First-principles data

crystal; symmetry; system; functional; result; lab value
tetragonal Ga2BaTe4; I422, No. 97; -; DFT-r2SCAN; "theoretical density 5.21 g/cm^3; energy relative to the most stable decomposition products 7 meV atom⁻¹"; -
MgSn2F6; Fdd2; -; DFT-r2SCAN; "theoretical density 3.29 g/cm^3; cohesive energy of the solid 4.33 eV atom⁻¹"; -
monoclinic Ta2PdS6; C2/m, No. 12; -; DFT-r2SCAN; "theoretical density 5.92 g/cm^3; energy relative to the most stable decomposition products -29 meV atom⁻¹; cohesive energy of the solid 5.17 eV atom⁻¹"; -
orthorhombic Al2NiLi; Cmcm, No. 63; -; DFT-r2SCAN; "theoretical density 3.38 g/cm^3; energy relative to the most stable decomposition products 174 meV atom⁻¹; cohesive energy of the solid 3.66 eV atom⁻¹; total DOS at the Fermi energy 0.35 per eV per atom"; -
hexagonal Bi3Mo3Ba; P63/m, No. 176; -; DFT-r2SCAN; "theoretical density 8.94 g/cm^3; energy relative to the most stable decomposition products 143 meV atom⁻¹; cohesive energy of the solid 3.88 eV atom⁻¹; total DOS at the Fermi energy 0.66 per eV per atom"; -
orthorhombic CuBiSBr2; Cmcm, No. 63; nonmagnetic calculation; r2SCAN+rVV10; "theoretical density 6.58 g/cm^3; cohesive energy of the solid 3.07 eV atom⁻¹"; -
Cu3AuSc4O12; Pm; -; DFT-r2SCAN; "theoretical density 5.70 g/cm^3; energy relative to the most stable decomposition products 80 meV atom⁻¹; cohesive energy of the solid 5.37 eV atom⁻¹"; -
hexagonal PbZnBa; P63/mmc, No. 194; -; DFT-PBE; "theoretical density 6.70 g/cm^3; energy relative to the most stable decomposition products 18 meV atom⁻¹; cohesive energy of the solid 2.40 eV atom⁻¹; total DOS at the Fermi energy 0.17 per eV per atom"; -
monoclinic Mn3O2F2; C2/m, No. 12; -; DFT-r2SCAN; "theoretical density 4.34 g/cm^3; energy relative to the most stable decomposition products 128 meV atom⁻¹; cohesive energy of the solid 4.65 eV atom⁻¹"; -
orthorhombic Pt3Mg4NdLi; Amm2, No. 38; -; DFT-PBEsol; "theoretical density 8.17 g/cm^3; total DOS at the Fermi energy 0.41 per eV per atom"; -
LuSbO4; P-1; -; DFT-r2SCAN; "theoretical density 8.23 g/cm^3; energy relative to the most stable decomposition products -66 meV atom⁻¹; cohesive energy of the solid 5.64 eV atom⁻¹"; -
orthorhombic MgI2; Cmce, No. 64; -; r2SCAN+rVV10; "theoretical density 4.41 g/cm^3; cohesive energy of the solid 2.79 eV atom⁻¹"; MgI2 (P-3m1): density 4.43 g/cm³ (observed density), cohesive energy 180 kcal/mol